First-principles data

bcc-Ta ATGB Σ3 (552)/(112) (tilt axis [1-10]) | r²SCAN + Landauer transport (remark: this method missed its lab check; may depend on the cell's size; may not be converged) | specific resistance 1.18 fΩ m² | mean electron reflection probability (incident from the (552) grain) 66.8 % | mean electron reflection probability (incident from the (112) grain) 67.1 % | Landauer conductance per area 0.5678 ×10¹⁵ S/m²
Al [Fm-3m], H migration by the interstitial mechanism, path: the lowest for long-range travel | RPBE (remark: a rival form or path lies close; the same calculation in PBEsol missed its lab check) | migration volume (positive if pressure raises the barrier) 0.3 Å³ | slope of the migration barrier with tensile biaxial strain in the (111) plane (minimum over orientations) -12 meV/% | slope of the migration barrier with tensile biaxial strain in the (111) plane (maximum over orientations) 2 meV/% | slope of the migration barrier with tensile strain under uniaxial stress along [100] 0 meV/%
InGaZnO4 quenched into the amorphous state at 3 K ps⁻¹, Ga atom (neighbours O at 1.82, 1.84 and 1.88 Å; nearest metal Ga at 2.58 Å; 1.98 Å from the defect) with the most spin in its sphere at an O vacancy (charge +1; the missing O was bonded to 3 Ga; nearest metals Ga at 1.8 Å, Ga at 2.0 Å, Ga at 2.4 Å, Ga at 2.8 Å and Zn at 3.4 Å) | LAK on r²SCAN geometries (remark: a learned potential made the glass; this form is never the stable one in HSE06) | net s spin on the atom (in its PAW sphere) 0.083 electrons | net p spin on the atom (in its PAW sphere) 0.120 electrons | net d spin on the atom (in its PAW sphere) 0.010 electrons
a-InGaZnO (In:Ga:Zn = 1:3:2), O atom (bonded to 1 In, 1 Ga and 1 Zn; 2.80 Å from the defect) at an O vacancy holding two H (charge +2; as one H on metal and a hydroxyl; the missing O was bonded to 2 In, 1 Ga and 1 Zn; nearest metals Ga at 1.7 Å, In at 2.2 Å, Zn at 2.6 Å, In at 2.7 Å and Ga at 3.7 Å) | LAK on r²SCAN geometries (remark: such values missed their lab check; a learned potential made the glass) | quadrupole coupling C_Q of ¹⁷O 5.19 MHz
an isolated pair of neutral Mn and Cs atoms, lowest electronic state found, relative to the separate atoms | scalar-relativistic ωB97M-V (remark: not checked against measurements) | interaction energy (2.2 Å apart) 2.545 eV | interaction energy (2.4 Å apart) 1.621 eV | interaction energy (2.6 Å apart) 1.078 eV | interaction energy (2.8 Å apart) 0.746 eV | interaction energy (3 Å apart) 0.556 eV | interaction energy (3.25 Å apart) 0.305 eV
excess hydrogen atom in a-W2N, in one cell, at the most stable site, with nearby atoms N 1.02, N 2.17, N 2.42 Å away | r²SCAN (remark: a learned potential made the glass) | vibrational frequency of H in the fixed host (lowest of three modes) 764 cm⁻¹ | vibrational frequency of H in the fixed host (middle of three modes) 880 cm⁻¹ | vibrational frequency of H in the fixed host (highest of three modes) 3275 cm⁻¹
LaRh6Ge4 [P-6m2], r2SCAN structure | GGA-PBEsol | product ρλ of resistivity and mean free path (constant mean free path, along a) 25.5 ×10⁻¹⁶ Ω m² | product ρλ of resistivity and mean free path (constant mean free path, along c) 17.4 ×10⁻¹⁶ Ω m² | product ρλ of resistivity and mean free path (constant mean free path, from the conductivity's mean over directions) 22.1 ×10⁻¹⁶ Ω m²
regular Al–O bond near the interface between amorphous In3GaZn2O8 and amorphous Al2O3 on top of it, 2.8 Å into the amorphous Al2O3 from interface 2, total charge 0, reaction: among the atoms of Al-O + HF, a step that breaks O-Al, Al-O, Al-O and O-H and forms Al-O, Al-O and O-H | HSE (remark: one path at one site in one model; not checked against measurements) | reaction energy (final less initial state) -0.47 eV
H2 adsorbed on Si-terminated tetragonal MoSi2(112) precovered with 9.7 H per nm², 1.24 nm² cell | rev-vdW-DF2 | H-H bond length within the adsorbate 0.75 Å
the gas-phase dissociative electron attachment e⁻ + InH3(OMe2) → InH3⁻ + Me2O | PBE0-D3(BJ)//ωB97X-D3(BJ) (remark: not checked against measurements) | thermochemical threshold energy at 0 K -0.06 eV
a 4-atom Cu cluster on bare β-Mo2N(001), lowest form found, unreacted with the surface | RPBE (remark: the same calculation in r2SCAN+rVV10 missed its lab check) | binding energy per atom against isolated adatoms (positive if bound) 0.07 eV | energy to detach one atom as an isolated adatom 0.27 eV | energy per atom relative to the bulk metal 0.34 eV | binding energy per atom against free atoms (positive if bound) 2.70 eV
GaAs [F-43m], ordered substitutional alloy with P occupying 1/4 of the As sites, neutral Ga4As3P cell of symmetry P-43m, in shear on (111) along [11-2], other stresses relaxed | r²SCAN | true shear stress (at 21% shear strain) 5.81 GPa | true shear stress (at 24.5% shear strain) 6.28 GPa | true shear stress (at 28% shear strain) 6.55 GPa | true shear stress (at 31.5% shear strain) 6.67 GPa | true shear stress (at 35% shear strain) 6.66 GPa | true shear stress (at 38.5% shear strain) 6.69 GPa
Sc in place of Al at the 180° domain wall on (10-10) in wurtzite AlN, the zigzag inversion boundary IDB*, charge 0, one defect per 185 Å² of wall | HSE06 on r²SCAN+rVV10 geometries (remark: not checked against measurements) | binding energy to the wall (positive if they attract) 0.090 eV | size of its energy difference between the two domains 0.000 eV
gaseous ZnMe(NEt2)⁺, doublet, cation of: (diethylamido)(methyl)zinc | ωB97X-D3(BJ) | Zn-C distance (center to ligand) 1.914 Å | Zn-N distance 1.951 Å | C-Zn-N angle 180 degrees
gas-phase dissociative ionization e⁻ + dmp → (CH3)2NCH2CH2⁺ (rearranged) + CH2 + 2 e⁻, parent molecule: 3-dimethylaminopropyl radical | r²SCAN-D4//ωB97X-D3(BJ) (remark: not checked against measurements) | thermochemical threshold energy at 0 K 8.76 eV
gas-phase reaction InMeCl2 → InMeCl + Cl | PBE0-D3(BJ) | In-Cl distance to the leaving ligand in the reactant 2.325 Å | total Wiberg-Mayer bond order to the leaving ligand 0.89 | relaxed force constant of the bond that breaks 204 N/m | Bader charge on the leaving ligand in the reactant -0.60 e | electronic dissociation energy to unrelaxed fragments 394 kJ/mol